Computed values

* Hf10Ge7 (P-31m): r²SCAN mean atoms-in-molecules (AIM) basin volume for Hf 15.7 Å^3, mean atoms-in-molecules (AIM) basin volume for Ge 23.0 Å^3
* orthorhombic CsCeCl4 (Cmcm, #63): r²SCAN+U mean atoms-in-molecules (AIM) basin volume for Cs 39.8 Å^3, mean atoms-in-molecules (AIM) basin volume for Ce 20.2 Å^3, mean atoms-in-molecules (AIM) basin volume for Cl 37.0 Å^3
* Ca3Fe2Si3O12 (Ia-3d): r²SCAN+U mean atoms-in-molecules (AIM) basin volume for Ca 11.1 Å^3, mean atoms-in-molecules (AIM) basin volume for Fe 7.5 Å^3, mean atoms-in-molecules (AIM) basin volume for Si 2.9 Å^3, mean atoms-in-molecules (AIM) basin volume for O 13.6 Å^3
* triclinic C16H12Cl2O2S (P-1, #2): r²SCAN+rVV10 mean atoms-in-molecules (AIM) basin volume for C 10.1 Å^3, mean atoms-in-molecules (AIM) basin volume for H 6.5 Å^3, mean atoms-in-molecules (AIM) basin volume for O 16.4 Å^3, mean atoms-in-molecules (AIM) basin volume for S 15.1 Å^3, mean atoms-in-molecules (AIM) basin volume for Cl 30.0 Å^3
* monoclinic TlGaI4 (P2_1/c, #14): r²SCAN+rVV10 mean atoms-in-molecules (AIM) basin volume for Tl 33.0 Å^3, mean atoms-in-molecules (AIM) basin volume for Ga 14.9 Å^3, mean atoms-in-molecules (AIM) basin volume for I 48.7 Å^3
* Heusler Ru2TaAl: r²SCAN mean atoms-in-molecules (AIM) basin volume for Ru 19.9 Å^3, mean atoms-in-molecules (AIM) basin volume for Ta 12.5 Å^3, mean atoms-in-molecules (AIM) basin volume for Al 5.8 Å^3
* CsLiBeI4 (P21/m): r²SCAN+rVV10 mean atoms-in-molecules (AIM) basin volume for Cs 40.7 Å^3, mean atoms-in-molecules (AIM) basin volume for Li 4.3 Å^3, mean atoms-in-molecules (AIM) basin volume for Be 2.7 Å^3, mean atoms-in-molecules (AIM) basin volume for I 53.0 Å^3
* triclinic Y3Fe2Ru4 (P-1, #2): r²SCAN mean atoms-in-molecules (AIM) basin volume for Y 14.6 Å^3, mean atoms-in-molecules (AIM) basin volume for Fe 14.9 Å^3, mean atoms-in-molecules (AIM) basin volume for Ru 20.7 Å^3
* Ta2Cr4Zn3N3 (C2/c): r²SCAN mean atoms-in-molecules (AIM) basin volume for Ta 15.1 Å^3, mean atoms-in-molecules (AIM) basin volume for Cr 9.7 Å^3, mean atoms-in-molecules (AIM) basin volume for Zn 14.1 Å^3, mean atoms-in-molecules (AIM) basin volume for N 9.3 Å^3
* tetragonal Cs2NaZrOF5 (I4mm, #107): r²SCAN mean atoms-in-molecules (AIM) basin volume for Cs 31.9 Å^3, mean atoms-in-molecules (AIM) basin volume for Na 8.8 Å^3, mean atoms-in-molecules (AIM) basin volume for Zr 10.2 Å^3, mean atoms-in-molecules (AIM) basin volume for O 17.5 Å^3, mean atoms-in-molecules (AIM) basin volume for F 15.7 Å^3
* rhombohedral BaIrAl2 (R3m, #160): r²SCAN mean atoms-in-molecules (AIM) basin volume for Ba 31.4 Å^3, mean atoms-in-molecules (AIM) basin volume for Ir 43.8 Å^3, mean atoms-in-molecules (AIM) basin volume for Al 12.4 Å^3
* orthorhombic Pd5Al2Si (Pbam, #55): r²SCAN mean atoms-in-molecules (AIM) basin volume for Pd 18.0 Å^3, mean atoms-in-molecules (AIM) basin volume for Al 6.6 Å^3, mean atoms-in-molecules (AIM) basin volume for Si 10.4 Å^3
* Mg2MnAu8 (C2/m): r²SCAN mean atoms-in-molecules (AIM) basin volume for Mg 5.5 Å^3, mean atoms-in-molecules (AIM) basin volume for Mn 11.2 Å^3, mean atoms-in-molecules (AIM) basin volume for Au 20.9 Å^3
* GeOF2 (Pnna): r²SCAN+rVV10 mean atoms-in-molecules (AIM) basin volume for Ge 7.7 Å^3, mean atoms-in-molecules (AIM) basin volume for O 16.5 Å^3, mean atoms-in-molecules (AIM) basin volume for F 16.3 Å^3
* GdBiO4 (P21/c): r²SCAN mean atoms-in-molecules (AIM) basin volume for Gd 14.4 Å^3, mean atoms-in-molecules (AIM) basin volume for Bi 12.8 Å^3, mean atoms-in-molecules (AIM) basin volume for O 13.9 Å^3
* tetragonal MgZr2Ir9 (P4/mmm, #123): r²SCAN mean atoms-in-molecules (AIM) basin volume for Mg 4.7 Å^3, mean atoms-in-molecules (AIM) basin volume for Zr 10.8 Å^3, mean atoms-in-molecules (AIM) basin volume for Ir 17.3 Å^3
* monoclinic Cu2Pd3O8 (C2/m, #12): r²SCAN+U mean atoms-in-molecules (AIM) basin volume for Cu 10.1 Å^3, mean atoms-in-molecules (AIM) basin volume for Pd 10.8 Å^3, mean atoms-in-molecules (AIM) basin volume for O 11.4 Å^3
* orthorhombic LaScTe3 (Pnma, #62): r²SCAN+rVV10 mean atoms-in-molecules (AIM) basin volume for La 23.5 Å^3, mean atoms-in-molecules (AIM) basin volume for Sc 11.6 Å^3, mean atoms-in-molecules (AIM) basin volume for Te 38.6 Å^3
* Ca3LaP3 (P213): r²SCAN mean atoms-in-molecules (AIM) basin volume for Ca 14.3 Å^3, mean atoms-in-molecules (AIM) basin volume for La 22.6 Å^3, mean atoms-in-molecules (AIM) basin volume for P 35.8 Å^3
* rhombohedral Na2CuRhCl6 (R3, #146): r²SCAN mean atoms-in-molecules (AIM) basin volume for Na 9.6 Å^3, mean atoms-in-molecules (AIM) basin volume for Cu 11.6 Å^3, mean atoms-in-molecules (AIM) basin volume for Rh 13.9 Å^3, mean atoms-in-molecules (AIM) basin volume for Cl 27.2 Å^3
* Sr3Fe2PtO9 (P-3m1): r²SCAN+U mean atoms-in-molecules (AIM) basin volume for Sr 15.6 Å^3, mean atoms-in-molecules (AIM) basin volume for Fe 6.9 Å^3, mean atoms-in-molecules (AIM) basin volume for Pt 11.1 Å^3, mean atoms-in-molecules (AIM) basin volume for O 12.0 Å^3
* triclinic C24H24Cl2CuN8O10 (P-1, #2): r²SCAN+rVV10 mean atoms-in-molecules (AIM) basin volume for Cu 9.7 Å^3, mean atoms-in-molecules (AIM) basin volume for C 10.0 Å^3, mean atoms-in-molecules (AIM) basin volume for O 16.7 Å^3, mean atoms-in-molecules (AIM) basin volume for N 12.6 Å^3, mean atoms-in-molecules (AIM) basin volume for H 5.6 Å^3, mean atoms-in-molecules (AIM) basin volume for Cl 5.6 Å^3
* orthorhombic SrZn4Ga2 (Cmmm, #65): r²SCAN mean atoms-in-molecules (AIM) basin volume for Sr 18.7 Å^3, mean atoms-in-molecules (AIM) basin volume for Zn 16.9 Å^3, mean atoms-in-molecules (AIM) basin volume for Ga 21.2 Å^3
* tetragonal Bi2ZnFeO6 (P4mm, #99): r²SCAN+U mean atoms-in-molecules (AIM) basin volume for Bi 18.4 Å^3, mean atoms-in-molecules (AIM) basin volume for Zn 9.5 Å^3, mean atoms-in-molecules (AIM) basin volume for Fe 7.8 Å^3, mean atoms-in-molecules (AIM) basin volume for O 12.5 Å^3
* orthorhombic KY2I7 (Cmmm, #65): r²SCAN+rVV10 mean atoms-in-molecules (AIM) basin volume for K 27.5 Å^3, mean atoms-in-molecules (AIM) basin volume for Y 15.8 Å^3, mean atoms-in-molecules (AIM) basin volume for I 51.0 Å^3
* cubic YMgCuAg (F-43m, #216): r²SCAN mean atoms-in-molecules (AIM) basin volume for Y 15.8 Å^3, mean atoms-in-molecules (AIM) basin volume for Mg 7.0 Å^3, mean atoms-in-molecules (AIM) basin volume for Cu 25.8 Å^3, mean atoms-in-molecules (AIM) basin volume for Ag 30.1 Å^3
* tetragonal LiPt2Al (I4/mmm, #139): r²SCAN mean atoms-in-molecules (AIM) basin volume for Li 2.8 Å^3, mean atoms-in-molecules (AIM) basin volume for Pt 22.9 Å^3, mean atoms-in-molecules (AIM) basin volume for Al 4.8 Å^3
* tetragonal U2Ni3CuSi4 (P-4m2, #115): r²SCAN mean atoms-in-molecules (AIM) basin volume for U 19.5 Å^3, mean atoms-in-molecules (AIM) basin volume for Ni 13.8 Å^3, mean atoms-in-molecules (AIM) basin volume for Cu 13.2 Å^3, mean atoms-in-molecules (AIM) basin volume for Si 14.2 Å^3
* W3Rh5 (Amm2): r²SCAN mean atoms-in-molecules (AIM) basin volume for W 13.7 Å^3, mean atoms-in-molecules (AIM) basin volume for Rh 14.7 Å^3
* VWMo14 (Cmmm): r²SCAN mean atoms-in-molecules (AIM) basin volume for V 10.7 Å^3, mean atoms-in-molecules (AIM) basin volume for W 17.1 Å^3, mean atoms-in-molecules (AIM) basin volume for Mo 15.7 Å^3
* α-MnMoO4-type CrVO4 (C2/m): r²SCAN+U mean atoms-in-molecules (AIM) basin volume for Cr 7.7 Å^3, mean atoms-in-molecules (AIM) basin volume for V 7.5 Å^3, mean atoms-in-molecules (AIM) basin volume for O 13.8 Å^3
* hexagonal Nd(ClO4)3 (P6_3/m, #176): r²SCAN mean atoms-in-molecules (AIM) basin volume for Nd 15.7 Å^3, mean atoms-in-molecules (AIM) basin volume for Cl 5.2 Å^3, mean atoms-in-molecules (AIM) basin volume for O 15.2 Å^3